Calculated properties

formula, space group, case, theory, remark, result
InNiAu, No. 216, -, HSE06 hybrid DFT, -, formation energy per atom 0.14 eV per atom
InKS, No. 11, +3% (001) biaxial strain, DFT (PBEsol), -, static dielectric constant κ 15.1
Sc2O2S, No. 71, -, MACE-MPA-0 (machine-learned potential), -, K0 96 GPa
SrCaPtAg, C2, -, r²SCAN+D3(BJ), -, cell volume per atom 25.8 Å³/atom
Sc4P3S, No. 221, -, PET-OMAD-S (machine-learned potential), -, formation energy per atom -1.72 eV per atom
AlInMgO4, No. 160, -, r2SCAN meta-GGA, without LO-TO splitting, highest phonon wavenumber at q = 0 (without LO–TO splitting) 730 cm-1
KRb3I4, No. 65, "(001)-plane biaxial strain: -3%, cell clamped out of plane", r²SCAN+D3(BJ)-ATM, -, "ΔE vs. the undeformed cell 8.487 meV atom⁻¹; average in-plane normal stress (+ tensile, − compressive) -1.024 GPa"
Sn2Pd2SeS5, No. 8, -, r²SCAN+rVV10, -, formation energy per atom -0.47 eV per atom
B2PSb, No. 160, -, DFT-LDA, -, cell volume per atom 14.6 Å³/atom
AlGa3As2Sb2, No. 160, -, r²SCAN+SOC, -, formation energy per atom -0.32 eV per atom
YScCTe, P63mc, on the lattice of YScCSe, DFT-LDA, -, theoretical band gap 0.00 eV
In7P5Sb2, No. 160, -, HSE06 hybrid DFT, -, formation energy per atom -0.25 eV per atom
CuGdO2, No. 194, -3% (0001) biaxial strain, DD-r²SCANH, -, theoretical band gap 4.23 eV
InRh2Ta, No. 225, -, r2SCAN meta-GGA, -, formation energy per atom -0.46 eV per atom
Sr2LuWO6, C2/m, +2.25% shear strain between [100] and [010], DFT (PBEsol), -, lowest ω_opt(Γ) (< 0 if imaginary) 63.98 cm-1
InBNP, No. 156, -, PET-OMAD-S (machine-learned potential), -, K0 131 GPa